Simulation summary

According to HSE, the (010) face of CaIrIn2 [Cmcm] (10.4 Å thick film) (remark: doubtful: it includes the strain energy of another functional's geometry) has a surface energy σ of 0.73 J/m2.
At the SG4 level, the (010) surface of Ba2PtPd [P21/m] (9.2 Å film) shows an electron work function of 2.63 eV.